- amorphous In-Ga oxide (In:Ga = 1:1), O atom (bonded to 3 In and 1 Ga; 3.98 Å from the defect) at interstitial H (charge +1; as a hydroxyl; nearest metals Ga at 2.5 Å, In at 2.7 Å, In at 2.7 Å, Ga at 2.8 Å and In at 3.1 Å): LAK on r2SCAN geometries (remark: such values missed their lab check; a learned potential made the glass) ¹⁷O NMR quadrupolar coupling parameter C_Q 1.49 MHz
- a-In-Ga-O (cation ratio In:Ga = 1:5), O atom (bonded to 3 Ga; 3.11 Å from the defect) at interstitial H (charge -1; as a hydroxyl; nearest metals Ga at 2.3 Å, Ga at 2.5 Å, Ga at 2.6 Å, Ga at 2.7 Å and Ga at 2.9 Å): LAK on r2SCAN geometries (remark: such values missed their lab check; a learned potential made the glass; metals trap two of the electrons, and in HSE06 such forms are almost never as stable as charge +1; includes a lasting rearrangement of the glass) ¹⁷O NMR quadrupolar coupling parameter C_Q 5.59 MHz
- a-Ga-Zn-O (cation ratio Ga:Zn = 5:1), O atom (bonded to 3 Ga and 1 Zn; 2.90 Å from the defect) at an O vacancy holding two H (charge +2; as one H on metal and a hydroxyl; the missing O was bonded to 3 Ga; nearest metals Ga at 1.8 Å, Ga at 2.0 Å, Ga at 2.2 Å, Ga at 3.1 Å and Zn at 3.6 Å): r2SCAN (remark: such values missed their lab check; a learned potential made the glass) ¹⁷O NMR quadrupolar coupling parameter C_Q -2.12 MHz, electric field gradient asymmetry parameter 0.65
- a-In-Zn-O (cation ratio In:Zn = 1:2), O atom (bonded to 3 In and 1 Zn; 3.00 Å from the defect) at an O vacancy holding two H (charge 0; as two H on metals; the missing O was bonded to 1 In and 3 Zn; nearest metals Zn at 1.8 Å, In at 1.8 Å, Zn at 2.2 Å, Zn at 2.7 Å and In at 3.2 Å): HSE06 on r2SCAN geometries (remark: such values missed their lab check; a learned potential made the glass) ¹⁷O NMR quadrupolar coupling parameter C_Q 2.11 MHz
- In-Ga-Zn oxide (amorphous, 1:4:1 metal atomic ratio), O atom (bonded to 2 In, 1 Ga and 1 Zn; 3.45 Å from the defect) at an O vacancy (charge 0; the missing O was bonded to 2 Ga and 1 Zn; nearest metals Ga at 1.5 Å, Ga at 1.6 Å, Zn at 2.2 Å, Zn at 3.6 Å and Zn at 3.6 Å): HSE06 on r2SCAN geometries (remark: such values missed their lab check; a learned potential made the glass) ¹⁷O NMR quadrupolar coupling parameter C_Q 3.29 MHz
- amorphous InGaZnO4 generated with a cooling rate of 3 K/ps, O atom (bonded to 1 In, 1 Ga and 1 Zn at 1.83 to 2.15 Å) (the higher in coupling of 2 such), melt-quench model no. 6, without defects: HSE06 on r2SCAN geometries (remark: such values missed their lab check; a learned potential made the glass) ¹⁷O NMR quadrupolar coupling parameter C_Q 5.62 MHz
- amorphous In-Ga oxide (In:Ga = 2:1), O atom (bonded to 4 In; 3.15 Å from the defect) at interstitial H (charge +1; as a hydroxyl; nearest metals Ga at 2.6 Å, In at 2.7 Å, In at 2.8 Å, In at 2.8 Å and Ga at 3.1 Å): LAK on r2SCAN geometries (remark: such values missed their lab check; a learned potential made the glass) ¹⁷O NMR quadrupolar coupling parameter C_Q 2.46 MHz
- In-Ga-Zn oxide (amorphous, 1:2:1 metal atomic ratio), O atom (bonded to 2 Ga and 1 Zn; 2.66 Å from the defect) at an O vacancy holding two H (charge +2; as one H on metal and a hydroxyl; the missing O was bonded to 2 In, 1 Ga and 1 Zn; nearest metals Zn at 2.0 Å, In at 2.2 Å, In at 2.3 Å, Ga at 2.5 Å and In at 3.4 Å): r2SCAN (remark: such values missed their lab check; a learned potential made the glass) ¹⁷O NMR quadrupolar coupling parameter C_Q 4.61 MHz, electric field gradient asymmetry parameter 0.73
- amorphous In-Ga-Zn oxide (In:Ga:Zn = 1:3:6), O atom (bonded to 2 Ga and 2 Zn; to 2 Ga and 1 Zn without the defect; 3.83 Å from the defect) at an O vacancy (charge +2; the missing O was bonded to 1 In and 3 Zn; nearest metals Zn at 2.2 Å, Zn at 2.2 Å, Zn at 2.3 Å, In at 2.4 Å and Zn at 3.0 Å): LAK on r2SCAN geometries (remark: such values missed their lab check; a learned potential made the glass; includes a lasting rearrangement of the glass) ¹⁷O NMR quadrupolar coupling parameter C_Q 4.82 MHz
- a-Ga-Zn-O (cation ratio Ga:Zn = 1:5), O atom (bonded to 1 Ga and 2 Zn; 1.69 Å from the defect) at interstitial H (charge -1; as a hydroxyl; nearest metals Zn at 2.3 Å, Zn at 2.4 Å, Zn at 2.6 Å, Ga at 2.6 Å and Zn at 2.6 Å): LAK on r2SCAN geometries (remark: such values missed their lab check; a learned potential made the glass; metals trap two of the electrons, and in HSE06 such forms are almost never as stable as charge +1; includes a lasting rearrangement of the glass) ¹⁷O NMR quadrupolar coupling parameter C_Q 3.66 MHz
- In-Ga-Zn oxide (amorphous, 2:3:1 metal atomic ratio), O atom (bonded to 2 In and 1 Ga; 3.60 Å from the defect) at an O vacancy holding two H (charge 0; as two H on metals; the missing O was bonded to 2 In and 1 Ga; nearest metals Ga at 1.8 Å, In at 2.1 Å, In at 2.5 Å, Ga at 3.0 Å and Zn at 3.0 Å): LAK on r2SCAN geometries (remark: such values missed their lab check; a learned potential made the glass) ¹⁷O NMR quadrupolar coupling parameter C_Q 4.79 MHz
- a-In-Zn-O (cation ratio In:Zn = 1:1), O atom (bonded to 4 Zn; 3.69 Å from the defect) at interstitial H (charge -1; as a hydroxyl; nearest metals In at 2.6 Å, Zn at 2.6 Å, In at 2.6 Å, In at 2.9 Å and Zn at 2.9 Å): LAK on r2SCAN geometries (remark: such values missed their lab check; a learned potential made the glass; metals trap two of the electrons, and in HSE06 such forms are almost never as stable as charge +1; includes a lasting rearrangement of the glass) ¹⁷O NMR quadrupolar coupling parameter C_Q -2.73 MHz
- a-In-Ga-O (cation ratio In:Ga = 1:2), O atom (bonded to 1 In and 2 Ga at 1.77 to 2.08 Å), melt-quench model no. 5, without defects: r2SCAN (remark: such values missed their lab check; a learned potential made the glass) ¹⁷O NMR quadrupolar coupling parameter C_Q 4.34 MHz, electric field gradient asymmetry parameter 0.42
- a-In-Zn-O (cation ratio In:Zn = 2:1), O atom (bonded to 4 In; 3.87 Å from the defect) at an O vacancy (charge 0; the missing O was bonded to 3 In; nearest metals In at 1.7 Å, In at 2.3 Å, In at 2.5 Å, In at 3.0 Å and In at 3.2 Å): HSE06 on r2SCAN geometries (remark: such values missed their lab check; a learned potential made the glass; the structure isn't a minimum in HSE06) ¹⁷O NMR quadrupolar coupling parameter C_Q 2.95 MHz
- amorphous Ga2O3, O atom (bonded to 3 Ga; 2.72 Å from the defect) at an O vacancy (charge 0; the missing O was bonded to 2 Ga; nearest metals Ga at 1.4 Å, Ga at 1.6 Å, Ga at 2.7 Å, Ga at 3.6 Å and Ga at 3.6 Å): LAK on r2SCAN geometries (remark: such values missed their lab check; a learned potential made the glass) ¹⁷O NMR quadrupolar coupling parameter C_Q 3.76 MHz
- In-Ga-Zn oxide (amorphous, 1:1:2 metal atomic ratio), O atom (bonded to 4 Zn; 3.15 Å from the defect) at interstitial H (charge +1; as a hydroxyl; nearest metals Ga at 2.4 Å, Zn at 2.5 Å, Ga at 2.7 Å, Zn at 2.8 Å and In at 2.9 Å): HSE06 on r2SCAN geometries (remark: such values missed their lab check; a learned potential made the glass) ¹⁷O NMR quadrupolar coupling parameter C_Q -2.11 MHz
- amorphous Ga-Zn oxide (Ga:Zn = 1:2), O atom (bonded to 2 Ga and 1 Zn at 1.86 to 2.01 Å), defect-free, quenched sample 7: r2SCAN (remark: such values missed their lab check; a learned potential made the glass) ¹⁷O NMR quadrupolar coupling parameter C_Q 6.18 MHz, electric field gradient asymmetry parameter 0.20
- amorphous In-Ga-Zn oxide (In:Ga:Zn = 10:1:1), O atom (bonded to 3 In; to 3 In and 1 Ga without the defect; 2.55 Å from the defect) at interstitial H (charge +1; as a hydroxyl; nearest metals Ga at 2.4 Å, In at 2.6 Å, In at 2.8 Å, In at 2.9 Å and Zn at 3.2 Å): HSE06 on r2SCAN geometries (remark: such values missed their lab check; a learned potential made the glass; includes a lasting rearrangement of the glass) ¹⁷O NMR quadrupolar coupling parameter C_Q 5.04 MHz
- amorphous In-Zn oxide (In:Zn = 5:1), O atom (bonded to 4 In; 2.98 Å from the defect) at an O vacancy holding one H (charge -1; as H on metal; the missing O was bonded to 4 In; nearest metals In at 2.0 Å, In at 2.2 Å, In at 2.3 Å, In at 2.4 Å and Zn at 3.3 Å): LAK on r2SCAN geometries (remark: such values missed their lab check; a learned potential made the glass; it may ionize in a larger cell; metals trap two of the electrons, and in HSE06 such forms are almost never as stable as charge +1) ¹⁷O NMR quadrupolar coupling parameter C_Q -3.01 MHz
- amorphous In-Zn oxide (In:Zn = 1:3), O atom (bonded to 4 Zn; 3.72 Å from the defect) at an O vacancy with one H 2.2 Å away (charge -1; as H on metal; the missing O was bonded to 1 In and 3 Zn; the metals nearest to the vacant site are Zn at 1.6 Å, In at 1.9 Å, Zn at 2.1 Å, Zn at 2.2 Å and Zn at 3.2 Å): LAK on r2SCAN geometries (remark: such values missed their lab check; a learned potential made the glass; the structure isn't a minimum in HSE06; it may ionize in a larger cell; metals trap two of the electrons, and in HSE06 such forms are almost never as stable as charge +1) ¹⁷O NMR quadrupolar coupling parameter C_Q 1.29 MHz
- a-Ga-Zn-O (cation ratio Ga:Zn = 2:1), O atom (bonded to 1 Ga and 2 Zn; 3.79 Å from the defect) at an O vacancy holding two H (charge +2; as one H on metal and a hydroxyl; the missing O was bonded to 2 Ga and 2 Zn; nearest metals Ga at 1.7 Å, Ga at 2.3 Å, Zn at 2.4 Å, Zn at 2.5 Å and Ga at 3.5 Å): r2SCAN (remark: such values missed their lab check; a learned potential made the glass) ¹⁷O NMR quadrupolar coupling parameter C_Q 4.30 MHz, electric field gradient asymmetry parameter 0.25
- amorphous In-Ga-Zn oxide (In:Ga:Zn = 2:1:2), O atom (bonded to 2 In and 2 Ga; 3.86 Å from the defect) at interstitial H (charge +1; as a hydroxyl; nearest metals Ga at 2.4 Å, Zn at 2.4 Å, Ga at 2.9 Å, Zn at 3.0 Å and In at 3.3 Å): HSE06 on r2SCAN geometries (remark: such values missed their lab check; a learned potential made the glass) ¹⁷O NMR quadrupolar coupling parameter C_Q 1.93 MHz
- amorphous Ga-Zn oxide (Ga:Zn = 1:1), O atom (bonded to 2 Ga and 1 Zn; 3.91 Å from the defect) at an O vacancy (charge +2; the missing O was bonded to 2 Ga and 2 Zn; nearest metals Ga at 1.9 Å, Zn at 2.2 Å, Zn at 2.3 Å, Ga at 3.3 Å and Zn at 3.6 Å): r2SCAN (remark: such values missed their lab check; a learned potential made the glass; includes a lasting rearrangement of the glass) ¹⁷O NMR quadrupolar coupling parameter C_Q 5.44 MHz, electric field gradient asymmetry parameter 0.47
- In-Ga-Zn oxide (amorphous, 5:1:6 metal atomic ratio), O atom (bonded to 2 In and 1 Zn; to 3 In and 1 Zn without the defect; 3.37 Å from the defect) at interstitial H (charge +1; as a hydroxyl; nearest metals In at 2.6 Å, In at 2.6 Å, Zn at 2.7 Å, Zn at 2.7 Å and In at 3.0 Å): HSE06 on r2SCAN geometries (remark: such values missed their lab check; a learned potential made the glass) ¹⁷O NMR quadrupolar coupling parameter C_Q 1.35 MHz